Computed values

When potassium manganese oxide (K3Mn2O8) (C2/m) is calculated with r2SCAN+U, the site moments (Mn) is 0.49 μB. We ran DFT (r2SCAN) on thorium cobalt nickel silicide (Th2CoNiSi4) (Amm2) and found that its calculated band gap with spin-orbit coupling is 0.00 eV. We ran DFT (r2SCAN) on sodium silver copper selenide (NaAgCu2Se2) (P-3m1) and found that its states at the Fermi level is 0.007 per eV per atom. When yttrium copper magnesium oxide (Y8Cu7MgO20) (P1) is calculated with r2SCAN+U, the other spins edge below the valence band top is 0.01 eV and the other spins edge above the conduction band bottom is 0.32 eV. When rubidium beryllium vanadium fluoride (RbBe2VF8) (R-3) is calculated with hybrid DFT (HSE06), the calculated band gap is 3.8 eV. We ran DFT (r2SCAN) on Ir2FeAl intermetallic (Fm-3m) and found that its mean Bader charge (Ir) is -1.56 e, its mean Bader charge (Fe) is 0.88 e and its mean Bader charge (Al) is 2.23 e. When Cu7Ag2Au2 intermetallic (P-1) is calculated with DFT (r2SCAN), the states at the Fermi level is 0.28 per eV per atom. When cesium neptunium plutonium oxide (CsNpPuO6) (C2/m) is calculated with DFT (r2SCAN), the net magnetic moment is 0.3 μB/atom.